Simulation summary

With transition-state theory on RPBE with PBEsol's prefactor, we obtain for a lone Al adatom at a square-microfaceted A step on Pd(111) (remark: the same calculation in r2SCAN+rVV10 missed its lab check on barriers; the adatom is metastable, as it's lower once it enters or rearranges the surface; the slab's magnetism may be an artefact) a hopping rate per path along the step edge, at its foot, at 25 °C of 760 s⁻¹, a hopping rate per path along the step edge, at its foot, at 100 °C of 76000 s⁻¹, a hopping rate per path along the step edge, at its foot, at 250 °C of 1.4e+07 s⁻¹ and a hopping rate per path along the step edge, at its foot, at 400 °C of 2.6e+08 s⁻¹.